Computed values

crystal, system, theory, remark, result
combined attack of HF and H3O⁺ on a Ge(OH)-OGeOH cluster representing GeO with Ge–O bond rupture in aqueous medium, "3 further explicit waters, etchant at 1 mol/L, its parts already together, associative path", ωB97M-V/C-PCM//B3LYP-D4, this method missed its lab check, "Gibbs free energy of the first intermediate (adduct) relative to the separated reactants at 25 °C -25.6 kJ/mol; Gibbs energy of the second transition state relative to the separated reactants (Ge-F forms, Ge-O breaks and H transfer, 25 °C) -1.5 kJ/mol; ΔG of the second intermediate vs. separated reactants (adduct, 25 °C) -37.3 kJ/mol; Gibbs energy of the third reaction intermediate (adduct) minus the summed Gibbs energies of the individual reactants at 25 °C -49.2 kJ/mol; Gibbs energy of the fourth transition state relative to the separated reactants (Ge-O forms and Ge-O breaks, 25 °C) -32.9 kJ/mol; relative Gibbs energy of the post-reaction complex (25 °C, separated reactants as zero) -43.8 kJ/mol"
"aqueous-phase reaction Si(SiH3)(SnH3)(OH)-SiH3 + HF2⁻ (Si–Si cleavage, SiGeSn cluster model)", "3 further explicit waters, etchant at 1 mol/L, associative path", ωB97M-V/SMD//B3LYP-D4, this method missed its lab check, "Gibbs free energy of the first intermediate (adduct) relative to the separated reactants at 25 °C 20.9 kJ/mol; ΔG of the second intermediate vs. separated reactants (bond broken, new group bound to the center, 25 °C) 66.6 kJ/mol; free energy of the H-transfer transition state TS3 relative to the isolated reactants at 25 °C 70.1 kJ/mol"
cleavage of B-O in B(OH)2-OSi(OH)3 (cluster model for borosilicate glass) by HF2⁻/NH4⁺ in aqueous media, "3 further explicit waters, etchant at 1 mol/L, its parts already together, associative path", ωB97M-V/SMD//B3LYP-D4, this method missed its lab check, Gibbs free energy of the first intermediate (adduct) relative to the separated reactants at 25 °C 9.5 kJ/mol
aqueous cleavage of the Si-O bond of Si(OH)3-OAl(OH)3⁻ (a cluster model of a silicate of Al) by F⁻, "3 further explicit waters, etchant at 1 mol/L, associative path", ωB97M-V/SMD//B3LYP-D4, "this method missed its lab check; continuum solvation is poor at so high a charge; includes the metal's uptake of water; the metal may hold too few waters; forms with a further bridge, which can be much lower, were left out", "Gibbs free energy of the first intermediate (adduct) relative to the separated reactants at 25 °C 58.1 kJ/mol; ΔG of TS2 vs. separated reactants (H transfer, 25 °C) 89.9 kJ/mol; ΔG of the second intermediate vs. separated reactants (adduct, 25 °C) 67.4 kJ/mol; ΔG(separated reactants → Si-O cleavage TS3) at 25 °C 89.6 kJ/mol"